Calculations on m-lithium zirconate (+3% biaxial strain in the (001) plane) with MACE-MPA-0+D3(BJ) (machine-learned potential) yield an energy relative to the unstrained structure of 12.39 meV per atom and a mean in-plane stress (negative in compression) of 6.216 GPa.
With PBE, we obtain for ordered Sn1.5Ge1.5N4 (P-6) (+2% biaxial strain in the (0001) plane) an energy relative to the unstrained structure of 8.518 meV per atom and a mean in-plane stress (negative in compression) of 4.863 GPa.
Calculations on C2 Pt1 Si2 Sn1 (Imm2) (+1% uniaxial strain along [100]) with PBE yield an energy relative to the unstrained structure of 1.242 meV per atom and a σ_uniaxial (tensile > 0) of 2.742 GPa.
With MACE-MPA-0 (machine-learned potential), we obtain for ordered NbAs0.25P0.75 (Cm) (+3% biaxial strain in the (001) plane) an energy relative to the unstrained structure of 26.69 meV per atom and a mean in-plane stress (negative in compression) of 8.275 GPa.
With PET-OMAD-S (machine-learned potential), we obtain for tetragonal germanium dioxide (-3.6% uniaxial strain along [001]) an energy relative to the unstrained structure of 17.00 meV per atom and a σ_uniaxial (tensile > 0) of -16.32 GPa.
With PET-OMat-S (machine-learned potential), we obtain for ordered Cd0.5Zn0.5Te (R3m) (-3.6% biaxial strain in the (0001) plane) an energy relative to the unstrained structure of 21.04 meV per atom and a mean in-plane stress (negative in compression) of -2.938 GPa.
With PBEsol, we obtain for Al1 Cu1 O6 Ti2 (R3) (-2.25% biaxial strain in the (0001) plane, other dimensions held) an energy relative to the unstrained structure of 17.54 meV per atom and a mean in-plane stress (negative in compression) of -13.49 GPa.
Calculations on Ga2AlAs3 (P3m1) (+3% biaxial strain in the (0001) plane) with PBEsol+D3(BJ) yield an energy relative to the unstrained structure of 19.41 meV per atom and a mean in-plane stress (negative in compression) of 4.545 GPa.
With PET-OMat-S (machine-learned potential), we obtain for ordered FeGe1.5Si0.5 (Fmm2) (+4.5% shear strain between [001] and [010]) an energy relative to the unstrained structure of 9.101 meV per atom and a τ_shear of 4.638 GPa.
Calculations on ordered Sc0.5In0.5N (C2/m) (-2.25% biaxial strain in the (001) plane, other dimensions held) with PET-MAD-S 1.6 (machine-learned potential) yield an energy relative to the unstrained structure of 18.96 meV per atom and a mean in-plane stress (negative in compression) of -12.03 GPa.
Calculations on C1 O6 Si2 (C2) (-1.2% uniaxial strain along [010]) with LDA yield an energy relative to the unstrained structure of 0.611 meV per atom and a σ_uniaxial (tensile > 0) of -1.286 GPa.
Calculations on ordered Mg0.5Zn0.5O (R3m) (+1.2% biaxial strain in the (0001) plane) with rigid-ion Morse (force field) yield an energy relative to the unstrained structure of 2.457 meV per atom and a mean in-plane stress (negative in compression) of 2.730 GPa.
With LDA, we obtain for wurtzite Si0.5Ge0.5 (+2.4% uniaxial strain along [11-20], other dimensions held) an energy relative to the unstrained structure of 6.339 meV per atom and a σ_uniaxial (tensile > 0) of 4.023 GPa.
Calculations on Al1 Bi2 Fe1 O6 (R-3) (-1% biaxial strain in the (0001) plane) with SevenNet-l3i5 (machine-learned potential) yield an energy relative to the unstrained structure of 1.823 meV per atom and a mean in-plane stress (negative in compression) of -2.193 GPa.
Calculations on monoclinic potassium hexachlorostannate (+1.6% biaxial strain in the (010) plane) with PBEsol yield an energy relative to the unstrained structure of 0.542 meV per atom and a mean in-plane stress (negative in compression) of 0.246 GPa.
With SevenNet-l3i5 (machine-learned potential), we obtain for copper pyroarsenate (C2) (-1% biaxial strain in the (100) plane) (remark: not the ground state) an energy relative to the unstrained structure of 0.925 meV per atom and a mean in-plane stress (negative in compression) of -1.134 GPa.
With CHGNet 0.3.0 (machine-learned potential), we obtain for ZrN (P63/mmc) (+0.75% uniaxial strain along [11-20]) an energy relative to the unstrained structure of 0.339 meV per atom and a σ_uniaxial (tensile > 0) of 1.180 GPa.
With EAM (force field), we obtain for Cu3 Ni2 (C2/m) (+0.75% biaxial strain in the (100) plane) an energy relative to the unstrained structure of 1.022 meV per atom and a mean in-plane stress (negative in compression) of 1.859 GPa.
With LDA, we obtain for Na3LiS4 (P-3m1) (+2.4% biaxial strain in the (0001) plane, other dimensions held) an energy relative to the unstrained structure of 6.245 meV per atom and a mean in-plane stress (negative in compression) of 2.078 GPa.
Calculations on Cd1 Hg5 S6 (Pm) (-0.75% biaxial strain in the (001) plane) with r2SCAN (remark: doubtful: it includes the strain energy of another functional's geometry) yield an energy relative to the unstrained structure of -1.596 meV per atom.
With PBE+D3(BJ), we obtain for 4H-tin disulfide (+0.8% biaxial strain in the (0001) plane) an energy relative to the unstrained structure of 1.308 meV per atom and a mean in-plane stress (negative in compression) of 1.141 GPa.
Calculations on 8H-ZnS (P63mc) (+2% biaxial strain in the (0001) plane) with SevenNet-l3i5 (machine-learned potential) yield an energy relative to the unstrained structure of 6.795 meV per atom and a mean in-plane stress (negative in compression) of 2.606 GPa.
Calculations on SrTiNi2Bi2 (R3m) (-1.6% biaxial strain in the (0001) plane) with MACE-MPA-0 (machine-learned potential) yield an energy relative to the unstrained structure of 4.505 meV per atom and a mean in-plane stress (negative in compression) of -1.950 GPa.
With MACE-MPA-0 (machine-learned potential), we obtain for hexagonal lanthanum oxide (+0.75% uniaxial strain along [1-100]) an energy relative to the unstrained structure of 0.158 meV per atom and a σ_uniaxial (tensile > 0) of 0.407 GPa.
With PET-OMat-S (machine-learned potential), we obtain for ordered W0.5Mo0.5O3 (Fm-3m) (+1% uniaxial strain along [111], other dimensions held) an energy relative to the unstrained structure of 1.329 meV per atom and a σ_uniaxial (tensile > 0) of 2.961 GPa.
Calculations on Cd2 S2 Se1 Zn1 (Imm2) (-1.2% uniaxial strain along [010]) with Stillinger-Weber (force field) yield an energy relative to the unstrained structure of 1.015 meV per atom and a σ_uniaxial (tensile > 0) of -1.105 GPa.
With SevenNet-l3i5 (machine-learned potential), we obtain for orthorhombic magnesium silicon nitride (+3% uniaxial strain along [100], other dimensions held) an energy relative to the unstrained structure of 9.048 meV per atom and a σ_uniaxial (tensile > 0) of 8.746 GPa.
Calculations on boron nitride (P-6m2) (-1% uniaxial strain along [11-20]) with rev-vdW-DF2 yield an energy relative to the unstrained structure of 2.439 meV per atom and a σ_uniaxial (tensile > 0) of -8.637 GPa.
With MEAM (force field), we obtain for Co3 Cu1 (P-3m1) (-0.75% biaxial strain in the (11-20) plane) an energy relative to the unstrained structure of 1.244 meV per atom and a mean in-plane stress (negative in compression) of -2.376 GPa.
With LDA, we obtain for ordered Ge0.5Si0.5O2 (C2) (+1.6% biaxial strain in the (001) plane) an energy relative to the unstrained structure of 1.011 meV per atom and a mean in-plane stress (negative in compression) of 0.979 GPa.
With PET-MAD-S 1.6 (machine-learned potential), we obtain for GeSiAs2O (Cc) (-1.2% biaxial strain in the (100) plane) an energy relative to the unstrained structure of 1.086 meV per atom and a mean in-plane stress (negative in compression) of -0.683 GPa.
With LDA, we obtain for Al1 Cu1 Se4 Si1 (I-4) (+1.5% biaxial strain in the (001) plane) an energy relative to the unstrained structure of 2.286 meV per atom and a mean in-plane stress (negative in compression) of 1.072 GPa.